Simulation summary

According to r2SCAN meta-GGA, PbFCl-type ZrOS (-3.6% biaxial strain in the (110) plane, other dimensions held) has an electron effective mass of 0.39 mₑ.

According to PBEsol+D3(BJ), Na<sub>4</sub>SnO<sub>3</sub> (Cc) has an electron effective mass of 1.47 mₑ.

According to DFT (PBE), Si2GeO6 (C222) (+3% biaxial strain in the (001) plane) has an electron effective mass of 0.54 mₑ.

At the DFT (PBEsol) level, ScAlO<sub>3</sub> (R3c) (remark: doubtful) shows an electron effective mass of 6.12 mₑ.

At the vdW-DF-cx level, RbGaH<sub>4</sub> (I-4m2) shows an electron effective mass of 0.39 mₑ.

At the GFN1-xTB (tight binding) level, a sheet of Mo4Se7S (+1% biaxial strain in its plane) shows an electron effective mass of 0.57 mₑ.

In experiments on unstrained SiC (α, wurtzite, P63mc), the electron mass is 0.6 m_e. According to r2SCAN meta-GGA, 19H-SiC (P3m1) (+1% biaxial strain in the (10-10) plane) has an electron effective mass of 0.40 mₑ.

At the PW91 level, Ge<sub>4</sub>SnSiN<sub>8</sub> (R3m) shows an electron effective mass of 0.51 mₑ.

At the DFT (PBEsol) level, HfZr<sub>3</sub>O<sub>8</sub> (Amm2) (+1% biaxial strain in the (010) plane) shows an electron effective mass of 0.82 mₑ.

According to TPSS, orthorhombic ZnSiN2 (Pna21) (+1% biaxial strain in the (001) plane, other dimensions held) has an electron effective mass of 0.33 mₑ.

According to DFT-LDA, a sheet of HfZrS4 (+2% biaxial strain in its plane) (remark: doubtful) has an electron effective mass of 0.51 mₑ.

At the DFT (PBE) level, Lu2ScInN4 (I-4m2) shows an electron effective mass of 0.27 mₑ.

According to PBEsol+U, Mg<sub>2</sub>SnSiO<sub>6</sub> (R3) has an electron effective mass of 0.35 mₑ.

According to DFT (PBEsol), CaAl<sub>2</sub>HfO<sub>6</sub> (R32) has an electron effective mass of 0.73 mₑ.

According to DFT (PBEsol), Sc<sub>2</sub>GaAlO<sub>6</sub> (Cm) has an electron effective mass of 0.57 mₑ.

According to DFT (PBE), LiAlS<sub>2</sub> (R3m) has an electron effective mass of 0.28 mₑ.

At the DFT (PBE) level, LaScTa2O8 (P2) (remark: doubtful) shows an electron effective mass of 2.57 mₑ.

When unstrained WO3 (P21/c) is measured, the electron mass is 0.9 m_e (298 K, approximate value). At the DFT (PBE) level, gamma-WO<sub>3</sub> (+1.8% shear strain between [100] and [010]) (remark: doubtful: the cell may not be fully relaxed) shows an electron effective mass of 0.39 mₑ.

According to DFT (PBE), YGaN2 (P-4m2) (+1.5% uniaxial strain along [001], other dimensions held) has an electron effective mass of 0.21 mₑ.

According to DFT (PBEsol), Zr<sub>3</sub>Ge<sub>3</sub>N<sub>8</sub> (C2) has an electron effective mass of 0.60 mₑ.

At the DFT-LDA level, Mg<sub>2</sub>TiGeO<sub>6</sub> (R3) (-3% biaxial strain in the (0001) plane, other dimensions held) (remark: doubtful: the differences between the cells may be largely numerical noise or rounding) shows an electron effective mass of 1.63 mₑ.

According to DFT (PBE), Li<sub>2</sub>TaNbO<sub>6</sub> (C2/c) (remark: doubtful) has an electron effective mass of 3.04 mₑ.

At the PBE+D4 level, Al<sub>3</sub>PAsSb (Cm) shows an electron effective mass of 0.33 mₑ.

According to TPSS, γ-MgH<sub>2</sub> (Pbcn) (+2% biaxial strain in the (001) plane) has an electron effective mass of 0.43 mₑ.

At the PBE+D4 level, B4N3P (Pmm2) shows an electron effective mass of 0.32 mₑ.

At the DFT (PBE) level, HfGe<sub>4</sub>SiN<sub>8</sub> (C2/m) (-1.5% uniaxial strain along [001]) shows an electron effective mass of 0.23 mₑ.

At the optB88-vdW level, Pb2ZrHfO6 (Pmm2) shows an electron effective mass of 0.32 mₑ.

According to PBE+D3(BJ), InCuP<sub>2</sub>O<sub>6</sub> (C2) has an electron effective mass of 0.87 mₑ.

At the DFT (PBEsol) level, CsSrCl<sub>3</sub> (Cmcm) (+1.5% biaxial strain in the (100) plane) shows an electron effective mass of 0.40 mₑ.

According to DFT (PBEsol), Cd<sub>2</sub>Zn<sub>2</sub>S<sub>3</sub>Se (P3m1) (+3.6% uniaxial strain along [1-100], other dimensions held) has an electron effective mass of 0.11 mₑ.

According to GLLB-SC, Be<sub>2</sub>MgZn<sub>2</sub>O<sub>5</sub> (Cm) has an electron effective mass of 0.43 mₑ.

According to DFT (PBEsol), ScInGaN<sub>3</sub> (P3m1) (-1.6% biaxial strain in the (10-10) plane) (remark: doubtful) has an electron effective mass of 0.38 mₑ.